DFT results

Crystal, Space group, Case, Theory, Remark, Result
a Si dangling bond (backed by three O) with added S near the interface of SiO2 on Si(110), -, 4.3 Å into the amorphous SiO2 from interface 2, HISS, "one site in one model; the site was built around H, so may be tight; a lower structure may be missing; not checked against measurements", "binding energy Eb referenced to an isolated S atom, positive for a bound state, with the defect charge unchanged at 0 3.55 eV; binding energy Eb referenced to an isolated S atom, positive for a bound state, with the defect charge unchanged at -1 5.01 eV; dissociation energy to release a free S atom with the Fermi level at the VBM of Si (positive if bound) 2.47 eV; sulfur binding energy referenced to the free atom for a Fermi level in the middle of the silicon band gap (positive when bound) 3.17 eV; S detachment energy to a free atom (electron chemical potential at the Si conduction band bottom, positive if bound) 4.02 eV"
Ni, "Fm-3m, cubic", "P trapped at a vacancy, ferromagnetic, P next to 12 Ni", PBEsol on rescaled RPBE geometries, not checked against measurements, "interstitial P–vacancy binding energy without zero-point correction (positive = attractive) 4.20 eV; energy released on trapping interstitial phosphorus at the vacancy (positive if exothermic, with RPBE zero-point correction) 4.25 eV"
bare Cu(110), -, "ordered monolayer of the carboxylic acid C11H5F17O2 (R-COOH → RCOO* + ½ H2, R = 1H,1H,2H,2H-perfluorodecyl), 3.72 molecules per nm², 2 per cell", r²SCAN+rVV10 on rev-vdW-DF2 geometries, not checked against measurements; a thicker slab binds a little more weakly, "average reaction energy per adsorbate (uncoated surface and gas as reference, negative = favourable) -2.19 eV"
Si-site B complexed with H in the vicinity of the Si(001)–HfO2 interface, -, "0.0 Å into the amorphous HfO2 from interface 1, the upper (001) face of Si against HfO2", HISS, one site in one model; includes a wider rearrangement of the stack; the passivant doesn't stay bonded at the defect; not checked against measurements, passivation energy relative to H2 molecules (negative if exothermic) with the Fermi level at Si midgap -0.74 eV
the aqueous cleavage of the Si-O bond of SiH(GeH3)2-OH (a cluster model of SiGe) by HF, -, "3 further explicit waters, etchant at 1 mol/L, associative path", PBE0-D3(BJ)/SMD//B3LYP-D4, this method missed its lab check, Gibbs free energy barrier at 25 °C (largest rise from the reactants or any preceding minimum) 57.1 kJ/mol; log10 of the per-bond transition state theory rate in s⁻¹ at 25 °C in 1 M etchant 2.8
"fluorinated monoclinic ZrO2(-111), with 18.0 F per nm²", -, "ligand transfer F* + CCl4 → Cl* + CFCl3, which hands Cl to a top Zr atom (originally bonded to 5 F and 3 O), 1.33 nm² cell", r²SCAN+rVV10, "this method missed its lab check on barriers; the saddle may be that of another motion; the starting site has a lower form; the surface is metastable, as it has a lower form", "intrinsic barrier from the adsorbed state 0.91 eV; apparent activation barrier relative to the separated reactants 0.45 eV; activation energy of the reverse reaction, measured from an intermediate 0.36 eV"
DB_In (back bonds to 2 As + 1 O) near the HfO2/InAs interface on the In-terminated (001) face of InAs, -, "0.3 Å into the InAs from interface 1, the upper cation-terminated (001) face of InAs against HfO2, total charge +1, reaction: In-H → bare In + H in a nearby bond", hybrid DFT (HSE06), one path at one site in one model; the bonds that change differ from those named; an end point may not be fully relaxed; not checked against measurements, TS energy w.r.t. neutral passivated site + h⁺ at E_VBM(InAs) 0.71 eV; final-state energy relative to the neutral passivated site and a hole at the InAs valence-band maximum 0.38 eV
"breaking of the Sc-N bond in a cluster model of ScN, Sc(OH)2(H2O)-NHSc(OH)2(H2O), on reaction with HF2⁻ in the aqueous phase", -, "3 further explicit waters, etchant at 1 mol/L, a path on which the metal first binds the new group", r²SCAN-D4/SMD//B3LYP-D4, "this method missed its lab check; includes the metal's uptake of water; the metal may hold too few waters; forms with a further bridge, which can be much lower, were left out", "G(TS2) − G(separated reactants), Sc–F forming, Sc–O breaking, 25 °C -77.9 kJ/mol; G(TS3, Sc-N breaking + H transfer) − G(separated reactants) at 25 °C -95.4 kJ/mol"
amorphous GaZnO_x (Ga/Zn = 5/1), -, "O atom (neighbours Ga at 1.94 Å (which has 3 O), Zn at 2.01 Å (4 O), Ga at 2.03 Å (4 O), Ga at 2.05 Å (5 O); 2.3 Å from the defect) at an O vacancy (charge 0; the missing O was bonded to 3 Ga; nearest metals Ga at 1.5 Å, Ga at 1.6 Å, Ga at 2.1 Å, Ga at 3.6 Å and Ga at 3.7 Å)", DFT (r2SCAN), not checked against measurements; a learned potential made the glass; with the core hole its sign may differ, initial-state O 1s core-level shift (CLS) from the mean O binding energy in the defect-free film 0.29 eV; change in the atom's initial-state O 1s binding energy on introducing the defect 0.72 eV
surface reaction SiF* + H* → HF* + Si* on the Co/Si-terminated CoSi2(110) surface, -, -, optB88-vdW//rev-vdW-DF2, the same calculation in rev-vdW-DF2 missed its lab check, E_act vs. separately adsorbed reactants 2.39 eV
amorphous InZnO_x (In/Zn = 1/5), -, "O atom (bonded to 1 In and 3 Zn; 2.84 Å from the defect) at interstitial H (charge +1; as a hydroxyl; nearest metals Zn at 2.2 Å, Zn at 2.4 Å, Zn at 2.5 Å, Zn at 2.6 Å and Zn at 3.0 Å)", DFT (r2SCAN), "not checked against measurements; a learned potential made the glass; includes a lasting rearrangement of the glass; without the cell's charged background, about 0.2 eV higher per unit of positive charge; with the core hole its sign may differ", initial-state O 1s core-level shift (CLS) from the mean O binding energy in the defect-free film -0.10 eV; change in the atom's initial-state O 1s binding energy on introducing the defect 0.14 eV
"bare cubic TaN(100), distorted", -, "Cl atom (bonded to Ta of the surface; one of 3 alike) of reacted SnCl4 (split into Cl2Sn (on Ta) and 2 × Cl (on Ta)), coverage 0.65 per nm²", PBEsol ΔSCF on r²SCAN+rVV10 geometries, "its lab check passed, but had no case like this; the thin slab distorts; the surface is metastable, as it has a lower form; the slab is probably too thin, so it may be 0.4 eV off; other products may be lower", BE(Cl 2p3/2) relative to the Fermi edge with single-line experimental calibration 198.55 eV